First-principles data

Formula, Space group, System, Method, Remark, Electron affinity χ [eV]
potassium copper aluminum fluoride (KCuAlF6), "Pnma, orthorhombic", "(0 1 0) slab, terminated by half a plane of F, with half a plane of AlF2, half a plane of F and KCuF2 beneath, from the bulk band edges", r²SCAN, -, 6.42
yttrium niobium sulfide (YNb3S6), "P63/mcm, hexagonal", "(10-11) slab, Nb-terminated, with S, S, Nb, S and Y beneath, from the bulk band edges", r²SCAN, -, 3.33
brannerite-type cobalt metavanadate, -, "(0 1 0) slab, terminated by half a plane of CoV2O6, with CoV2O6 beneath, from the bulk band edges", HSE06, -, 4.76
Bi2S2Se, "R-3m, rhombohedral", "(0001) slab, S-terminated, with Bi beneath, from the bulk band edges", HSE06, -, 5.22
calcium silver fluoride (CaAgF3), "Pnma, orthorhombic", "(0 0 1) slab, terminated by 2 F, with F beneath, from the bulk band edges", r²SCAN, -, 3.50
iron chromium selenide (FeCr2Se4), "C2/m, monoclinic", "(1 0 0) slab, terminated by half a plane of Fe, with Se beneath, from the bulk band edges", r²SCAN, -, 4.03
SrNi2F6, P-31m, "(10-10) surface, ending in half a plane of SrF2 over Ni, from the bulk band edges", r²SCAN+U, -, 1.85
As4Ga2MgSi, "I-42m, tetragonal", "(0 0 1) slab, terminated by half a plane of Ga, with 2 As beneath, from the bulk band edges", r²SCAN, -, 3.90
CdMg2S2Se, "Cmc21, orthorhombic", "(3 1 0) slab, MgCdSeS-terminated, with MgS beneath, from the bulk band edges", r²SCAN+rVV10, -, 3.73
ordered inverse spinel magnesium orthostannate, "P4122, tetragonal", "(1 0 0) slab, terminated by Mg (out of Mg2O2), with 2 O beneath, from the bulk band edges", HSE06, -, 2.17
ordered In0.5Ga0.5N, "I-42d, tetragonal", "(1 1 0) slab, N-terminated, with InGa beneath, from the bulk band edges", HSE06, -, 4.54
BaLa2In2O7, P42/mnm, "(101) surface, ending in LaO2 over InO, from the bulk band edges", HSE06, -, 0.30
barium lanthanum niobium oxide (Ba2LaNbO6), "C2/m, monoclinic", "(1 1 -1) slab, O-terminated, with 2 Ba beneath, from the bulk band edges", r²SCAN, -, 0.43
CuGeNd3S7, "P63, hexagonal", "(11-20) slab, terminated by half a plane of Cu2Ge2S2, with 2 S beneath, from the bulk band edges", HSE06, 4f levels left out, 3.59
barium vanadium oxide (Ba3V4O13), "C2/c, monoclinic", "(2 0 -1) slab, O-terminated, with O and VO3 beneath, from the bulk band edges", HSE06, -, 3.97
ordered ZnSn0.5Ge0.5N2, "I-4, tetragonal", "(1 1 0) slab, N-terminated, with ZnSn beneath, from the bulk band edges", HSE06, -, 4.15
lithium indium niobium chloride (LiInNb3Cl9), "P-1, triclinic", "(0 0 1) slab, Cl-terminated, with In and Cl beneath, from the bulk band edges", HSE06, -, 3.58
Sr2NbMoO6, C2/m, "(11-1) surface, ending in O over NbMoO2, from the bulk band edges", r²SCAN+U, -, 2.41
strontium zinc titanium oxide (SrZnTi2O6), "C2/c, monoclinic", "(0 0 1) slab, terminated by half a plane of O, with half a plane of O, Ti, O, SrZn, O, Ti, 2 O, 2 O and Ti beneath, from the bulk band edges", HSE06, -, 2.18
RuIn3 intermetallic, "P42/mnm, tetragonal", "(0 0 1) slab, In-terminated, with In beneath, from the bulk band edges", HSE06, -, 3.35
calcium indium aluminum sulfide (CaInAlS4), "Cmcm, orthorhombic", "(1 1 0) slab, InAl-terminated, with S beneath, from the bulk band edges", HSE06, -, 4.34
Ba2Cu2HfSe5, C2/m, "(010) surface, ending in Ba2Cu2HfSe5 over Ba2Cu2HfSe5, from the bulk band edges", r²SCAN+rVV10, -, 3.67
ordered In0.25Al0.75N, "Cm, monoclinic", "(0 1 0) slab, InAl3N4-terminated, with InAl3N4 beneath, from the bulk band edges", r²SCAN, -, 2.80
C4H7N8NaO3, "P-1, triclinic", "(1 0 -1) slab, terminated by 2 N, with Na beneath, from the bulk band edges", HSE06, -, 2.45
ordered CdGeAs0.5P1.5, "C2, monoclinic", "(1 1 -1) slab, As-terminated, with CdGe beneath, from the bulk band edges", HSE06, -, 4.13
terbium copper antimonide (Tb3Cu3Sb4), "I-43d, cubic", "(1 0 0) slab, terminated by half a plane of Tb2Cu2, with 2 Sb beneath, from the bulk band edges", r²SCAN, 4f levels left out, 3.61
C8H4ClN2OTl, "P21/c, monoclinic", "(0 1 2) slab, H-terminated, with 2 H (out of TlH2), Tl (out of TlH2) and C beneath, from the bulk band edges", r²SCAN+rVV10, -, 2.67
α-praseodymium metaborate, -, "(1 1 0) slab, O-terminated, with O and B beneath, from the bulk band edges", HSE06, 4f levels left out, 1.43
IrSbSe4, "C2/m, monoclinic", "(1 0 0) slab, Se-terminated, with Se and IrSb beneath, from the bulk band edges", HSE06, -, 4.68
AgV3O8, P21/m, "(001) surface, ending in Ag over O, from the bulk band edges", r²SCAN, -, 5.47
barium chromium nitride (Ba5CrN5), "C2/m, monoclinic", "(1 1 0) slab, N-terminated, with Ba and Ba beneath, from the bulk band edges", HSE06, -, 1.86
mercury beryllium telluride (Hg2BeTe3), "Cmc21, orthorhombic", "(1 1 0) slab, Te-terminated, with HgBeTe beneath, from the bulk band edges", HSE06, -, 4.09